DFT results

## cubic ScV2Al20 in Fd-3m, dilute Si dopant
r²SCAN results
remark: it replaces Al
solution energy referenced to the solute chemical potential at saturation: 0.50 eV
ΔV: -3.8 Å³ per solute atom

## delta-TaN in Fm-3m, dilute Sn solute
r²SCAN results
remark: it replaces Ta
solution energy referenced to the solute chemical potential at saturation: 3.29 eV
ΔV: 8.9 Å³ per solute atom

## MoTe2 in P21/m, dilute La solute
r²SCAN+rVV10 results
remark: it replaces Mo
solution energy referenced to the solute chemical potential at saturation: 2.86 eV
ΔV: 17.2 Å³ per solute atom

## orthorhombic Hf5C4N in Immm, dilute Ge dopant
r²SCAN results
remark: it replaces C
solution energy referenced to the solute chemical potential at saturation: 3.07 eV
ΔV: 13.2 Å³ per solute atom

## NbMn2 Laves phase, dilute Cu dopant
r²SCAN results
remark: it replaces Mn
solution energy referenced to the solute chemical potential at saturation: 0.37 eV
ΔV: -1.6 Å³ per solute atom

## tetragonal AlTiN2 in P4/mmm, dilute B(N)
r²SCAN results
solution energy referenced to the solute chemical potential at saturation: 1.04 eV
ΔV: 3.9 Å³ per solute atom

## ε-Cu3Sn in Pmmn, dilute Ag dopant
r²SCAN results
remark: it replaces Sn
solution energy referenced to the solute chemical potential at saturation: 0.27 eV
ΔV: -4.3 Å³ per solute atom

## TiB in Pnma, dilute Si solute
r²SCAN results
remark: it replaces B
solution energy referenced to the solute chemical potential at saturation: 1.18 eV
ΔV: 8.2 Å³ per solute atom

## orthorhombic ordered TiGe0.5Si1.5 in C222_1, dilute As dopant
r²SCAN results
remark: it replaces Ge
solution energy referenced to the solute chemical potential at saturation: 0.23 eV
ΔV: -0.4 Å³ per solute atom

## η2-CuAl, dilute Ta dopant
r²SCAN results
remark: it replaces Al
solution energy referenced to the solute chemical potential at saturation: 2.25 eV
ΔV: 3.8 Å³ per solute atom

## TmMn12 in I-4m2, dilute Cr solute
r²SCAN results
remark: it replaces Mn; 4f moments left out
solution energy referenced to the solute chemical potential at saturation: 0.09 eV
ΔV: 0.5 Å³ per solute atom
magnetic moment m of the solute: 3.1 μ_B

## cubic ordered Zr0.25Ti0.75N in Pm-3m, dilute Rh dopant
r²SCAN results
remark: it replaces N
solution energy referenced to the solute chemical potential at saturation: 2.66 eV
ΔV: 12.6 Å³ per solute atom

## A15 Mo3Ge, dilute As dopant
r²SCAN results
remark: it replaces Ge
solution energy referenced to the solute chemical potential at saturation: 0.57 eV
ΔV: -0.1 Å³ per solute atom

## pyrite-type SiP2 in Pa-3, dilute B(P)
r²SCAN results
solution energy referenced to the solute chemical potential at saturation: 2.64 eV
ΔV: -6.0 Å³ per solute atom

## L12 CoPt3, dilute Nb dopant
r²SCAN results
remark: it replaces Co
solution energy referenced to the solute chemical potential at saturation: 0.38 eV
ΔV: 5.3 Å³ per solute atom

## D019 Fe3Sn in P6_3/mmc, dilute Cr dopant
r²SCAN results
remark: it replaces Fe
solution energy referenced to the solute chemical potential at saturation: 0.54 eV
ΔV: 3.3 Å³ per solute atom
magnetic moment m of the solute: -3.1 μ_B

## cubic Co2FeAl in Fm-3m, dilute Sc dopant
r²SCAN results
remark: it replaces Fe
solution energy referenced to the solute chemical potential at saturation: 0.43 eV
ΔV: 6.6 Å³ per solute atom
magnetic moment m of the solute: -0.3 μ_B

## tetragonal CoCu2Al7 in P4/mnc, dilute Zn dopant
r²SCAN results
remark: it replaces Al
solution energy referenced to the solute chemical potential at saturation: 0.10 eV
ΔV: -1.1 Å³ per solute atom

## Ba2ZrRuO6 in Fm-3m, dilute N solute on O's site
r²SCAN results
solution energy referenced to the solute chemical potential at saturation: 1.48 eV
ΔV: 1.8 Å³ per solute atom
magnetic moment m of the solute: 0.4 μ_B

## HfTiN2 in P4/mmm, dilute Si solute
r²SCAN results
remark: it replaces Ti
solution energy referenced to the solute chemical potential at saturation: 2.67 eV
ΔV: -0.9 Å³ per solute atom

## ScMn6Sn6 in P6/mmm, dilute Si solute
r²SCAN results
remark: it replaces Sn
solution energy referenced to the solute chemical potential at saturation: 0.58 eV
ΔV: -12.2 Å³ per solute atom

## FePd2Se2 in Ibam, dilute Hf solute
r²SCAN results
remark: it replaces Pd
solution energy referenced to the solute chemical potential at saturation: 1.09 eV
ΔV: 8.7 Å³ per solute atom

## orthorhombic BaNi2Si in Pmmn, dilute Cr dopant
r²SCAN results
remark: it replaces Si
solution energy referenced to the solute chemical potential at saturation: 0.90 eV
ΔV: 5.1 Å³ per solute atom
magnetic moment m of the solute: 2.9 μ_B

## hexagonal ZrBe2 in P6/mmm, dilute Ca dopant
r²SCAN results
remark: it replaces Zr
solution energy referenced to the solute chemical potential at saturation: 1.98 eV
ΔV: 8.0 Å³ per solute atom